Calculated properties

With SCAN, we obtain for MgTaVO2F8 (Cm) (remark: doubtful: it includes the strain energy of another functional's geometry) a formation energy per atom of -3.25 eV per atom. Calculations on trigonal Pd-Au-Ni-Sn compound PdAuNiSn₂ (P3m1) with r2SCAN+rVV10 yield a formation energy per atom of -0.23 eV per atom. Calculations on tetragonal Ba-Rh-Ni-Ga compound BaRhNiGa₂ (I4̄m2) with r2SCAN yield a formation energy per atom of -0.52 eV per atom. With LDA, we obtain for trigonal La₂CN₂O₂ (P3̄m1) a formation energy per atom of -2.35 eV per atom. Calculations on triclinic KRbZrClI₃Br₂ (P1) with HSE06 yield a formation energy per atom of -1.69 eV per atom. With PET-MAD-S 1.6 (machine-learned potential), we obtain for hexagonal Sr-Ag-Zn-Hg compound Sr₂Ag₈ZnHg (P6̄m2) a formation energy per atom of -0.19 eV per atom. Calculations on trigonal lithium thallium molybdenum fluoride (LiTlMoF₆) (P312) with r2SCAN yield a formation energy per atom of -2.65 eV per atom. Calculations on tetragonal Ga₃BN₂P₂ (P4̄m2) with PBEsol yield a formation energy per atom of -0.33 eV per atom. With MS2, we obtain for tetragonal La-Au-In compound LaAu₂In₂ (I4/mmm) (remark: doubtful: it includes the strain energy of another functional's geometry) a formation energy per atom of -0.65 eV per atom. Calculations on orthorhombic scandium gallium aluminum nitride (Sc₄GaAlN₆) (Amm2) with TM yield a formation energy per atom of -1.49 eV per atom. Calculations on orthorhombic IrAsTe (Pmn2₁) with LDA yield a formation energy per atom of -0.38 eV per atom. Calculations on SnPt2S6 (C2/m) with optB88-vdW (remark: doubtful: it includes the strain energy of another functional's geometry) yield a formation energy per atom of -0.52 eV per atom. With PET-OMAD-S (machine-learned potential), we obtain for Ba3MgC4N8 (R-3m) a formation energy per atom of -0.73 eV per atom. Calculations on rhombohedral sodium iridium sulfide (NaIrS₂) (R3̄m) with PBEsol yield a formation energy per atom of -0.74 eV per atom. With MACE-MPA-0 (machine-learned potential), we obtain for Au6TeO6 (R-3) a formation energy per atom of -0.29 eV per atom. Calculations on monoclinic CsRb₂InBrCl₃ (Pm) with r2SCAN+rVV10 yield a formation energy per atom of -1.90 eV per atom.